Crystal, Symmetry, Theory, Worst-axis ρ_0λ [×10⁻¹⁶ Ω m²]
CaCoGa4, "Pmma, #51", r2SCAN meta-GGA, 30.1
TaPd6In, "P4/mmm, #123", r2SCAN meta-GGA, 49.3
Ca2AlSi2, "P4/mbm, #127", r2SCAN meta-GGA, 22.1
Ta5Mo3, C2/m, r2SCAN meta-GGA, 12.0
ordered Y3AsTe1.5S0.5, "C2/m, #12", r²SCAN+rVV10, 53.2
ordered Sc2Ga0.5Al0.5N, "P-6m2, #187", r2SCAN meta-GGA, 58.4
Ca2Pd5Bi3, Cmc21, r2SCAN meta-GGA, 95.4
MnCuZnGa, "Pmmm, #47", r2SCAN meta-GGA, 18.4